Computed values

Task: estimate the HISS result for Ga on As's site near the interface of Al2O3 on cation-terminated In0.5Ga0.5As(001) (4.7 Å into the In0.5Ga0.5As from interface 2, the lower cation-terminated (001) face of In0.5Ga0.5As against Al2O3, at a site bonded to 2 Ga + 2 In) (remark: one site in one model; not converged with the cell's size; the same calculation in HSE06 missed its lab check).
Answer: +1/0 CTL relative to the In0.5Ga0.5As VBM 0.06 eV and 0/-1 CTL relative to the In0.5Ga0.5As VBM 0.52 eV